Simulation summary

compound; symmetry; functional; refractive index n (λ → ∞); electronic contribution to the dielectric constant; real part of the complex refractive index at 589 nm; long-wavelength birefringence; optical birefringence at 589 nm; lowest photon energy with direct absorption coefficient α_dir ≥ 1 μm⁻¹ [eV]
C10H8Cl2Cu2N2; P-1; r2SCAN+rVV10 shifted to the HSE06 gap; 1.93; 3.71; 2.02; 0.411; 0.474; 3.13
Sr2SnS5; P2_12_12; r2SCAN shifted to the HSE06 gap; 2.39; 5.70; 2.55; 0.076; 0.098; 2.70